First-principles data

crystal & symmetry & system & theory & remark & ionization energy [eV] & measured \\
\hline
orthorhombic Li$_{2}$GeO$_{3}$(100) & Cmc2$_{1}$ & 9.7 Å film & DFT-PBE & - & 6.2 & - \\
rhombohedral GaAlAsBi(11$\bar{2}$0) & R3m & 4.3 Å film & DFT-PBE & - & 4.9 & - \\
monoclinic ordered Sn$_{0.5}$Ge$_{0.5}$Se$_{0.5}$Te$_{0.5}$ & Pm & 2D sheet, 1 layer & HSE06@PBE & doubtful & 3.9 & - \\
zincblende CdS(110) & - & 12.6 Å film & DFT-PBE & - & 6.0 & CdS (phase not stated): ionisation energy 6.7 eV (single crystal, (110) face, 1x1 surface) \\
tetragonal TiGeO$_{4}$(001) & I4$_{1}$/a & 7.7 Å film & DFT (LDA) & - & 7.8 & - \\
monoclinic ordered Hf$_{0.5}$Zr$_{0.5}$O$_{2}$(010) & P2$_{1}$/m & 7.2 Å film & DFT (LDA) & - & 6.3 & - \\
rhombohedral NaScSTe(11$\bar{2}$0) & R3m & 6.0 Å film & BLYP & - & 4.5 & - \\
orthorhombic Ga$_{3}$PAs$_{2}$(100) & Imm2 & 5.9 Å film & DFT-r2SCAN & - & 5.4 & - \\